DFT results

Formula  Symmetry  System  Method  Remark  Result
4H-carborundum  -  Mn_Si, 4H polytype, charge -2, spin 5/2, on the hexagonal site of Si, about C3v symmetry, nucleus: C with 4 Si at 1.86 to 1.90 Å, 4.78 Å from the atom with the most spin, mean of 9 alike  DD-PBE0 on HSE06 geometries  -  isotropic ¹³C hyperfine coupling a 2.13 MHz; axial ¹³C hyperfine coupling b (A∥ = a + 2b) 0.34 MHz; net spin on the atom (in its Voronoi cell) 0.010 electrons
C  Fd-3m  Cu on C's site, charge -2, spin 1/2, about Cs symmetry, nucleus: C with 4 C at 1.53 to 1.55 Å, 3.87 Å from the atom with the most spin, mean of 2 alike  HSE06  -  isotropic ¹³C hyperfine coupling a 15.5 MHz; axial ¹³C hyperfine coupling b (A∥ = a + 2b) 1.60 MHz; net spin on the atom (in its Voronoi cell) 0.012 electrons; net s spin on the atom (in its PAW sphere) 0.002 electrons; net p spin on the atom (in its PAW sphere) 0.007 electrons
quartz (silicon(IV) oxide)  P3_221, #154  O_i-C_Si, charge +1, spin 1/2, about C1 symmetry, nucleus: C with 3 O at 1.27 to 1.28 Å, part of the defect, 3.01 Å from the atom with the most spin  r2SCAN on HSE06 geometries  in a test radical the isotropic part was over 25% off the all-electron value  isotropic ¹³C hyperfine coupling a -0.36 MHz; axial ¹³C hyperfine coupling b (A∥ = a + 2b) 0.57 MHz
Si (elemental silicon)  -  C_Si-Au_Si, charge -1, spin 1, about C3v symmetry, nucleus: C with 3 Si at 1.92 Å and 1 Au at 2.26 Å, part of the defect, 2.26 Å from the atom with the most spin  r2SCAN on HSE06 geometries  in a test radical the isotropic part was over 25% off the all-electron value  isotropic ¹³C hyperfine coupling a -3.23 MHz; axial ¹³C hyperfine coupling b (A∥ = a + 2b) -1.48 MHz
hexagonal boron nitride  -  C_B, at the measured lattice, charge 0, spin 1/2, about C3v symmetry, nucleus: C with 3 N at 1.41 Å, part of the defect and with the most spin  PBEsol on HSE06 geometries  -  isotropic ¹³C hyperfine coupling a 71.7 MHz; axial ¹³C hyperfine coupling b (A∥ = a + 2b) 57.3 MHz; net spin on the atom (in its Voronoi cell) 0.468 electrons
α-aluminum(III) oxide  -  C_i, charge +1, spin 1/2, about C1 symmetry, nucleus: C with 2 O at 1.37 to 1.45 Å and 1 Al at 1.86 Å, part of the defect and with the most spin  PBEsol on HSE06 geometries  this charge is never the stable one  isotropic ¹³C hyperfine coupling a 111 MHz; axial ¹³C hyperfine coupling b (A∥ = a + 2b) 81.2 MHz; net spin on the atom (in its Voronoi cell) 0.681 electrons
baddeleyite-type hafnium(IV) oxide  -  C_O-C_O, charge -1, spin 1/2, on the O site with 4 Hf at a mean 2.20 Å and the O site with 3 Hf at a mean 2.08 Å, about C1 symmetry, nucleus: C with 1 C at 1.47 Å and 3 Hf at 2.14 to 2.23 Å, part of the defect and with the most spin  r2SCAN on HSE06 geometries  in a test radical the isotropic part was over 25% off the all-electron value  isotropic ¹³C hyperfine coupling a 55.4 MHz; axial ¹³C hyperfine coupling b (A∥ = a + 2b) 34.8 MHz
AlN (aluminium nitride)  -  C_i, charge 0, spin 1, about Cs symmetry, nucleus: C with 1 N at 1.31 Å and 3 Al at 1.91 to 2.27 Å, part of the defect and with the most spin  PBEsol on HSE06 geometries  the ground state is unsure  isotropic ¹³C hyperfine coupling a 7.82 MHz; axial ¹³C hyperfine coupling b (A∥ = a + 2b) -18.7 MHz; net spin on the atom (in its Voronoi cell) 0.755 electrons